{"formula": "BiZnO3", "sg": "R3", "xc": "r2SCAN", "hydrogenic acceptor ionization energy EA [meV]": 97.7, "effective acceptor Bohr radius aA [angstrom]": 2.8, "hydrogenic donor ionization energy ED [meV]": 31.1, "hydrogenic donor radius [angstrom]": 8.3, "total (electronic + ionic) dielectric constant ε0 for screening of a point charge": 27.4}